First-principles data

CoRuScP2(100) surface (I-4m2, no. 119), t_film = 5.7 Å / DFT (PBEsol) / density of states within about 0.2 eV of the Fermi energy 0.746 states/eV per atom
Hf2ZrCN2 (C2/m), O substituting for N, 1 in 10 / OFR2 / density of states within about 0.4 eV of the Fermi energy 0.270 states/eV per atom